Calculated properties

| Crystal | System | Theory | Remark | net number of Pt atoms deposited per unit area per cycle at 300 °C [atoms/nm²] | net number of Si atoms deposited per unit area per cycle at 300 °C [atoms/nm²] |
|---|---|---|---|---|---|
| thermal ALD of PtSi on Si-terminated PtSi(011) (b < a < c setting) using PtCl2(CO)2 followed by SiH3Cl | doses: 10 Pa for 2 s then 100 Pa for 10 s, with 5 s purges | a mean-field microkinetic model on r²SCAN+rVV10//rev-vdW-DF2 (worse than guessing on published processes) | this model missed its lab check; growth from the precursor alone may be false; the model has no sink for the precursor's carbon, so any that stays limits growth; some by-products' volatility is assumed; saturation is unsure, as dense layers rebuild the surface; self-limited growth, with solid C favoured; the amount may depend on the film's assumed reach | 3.0 | 2.8 |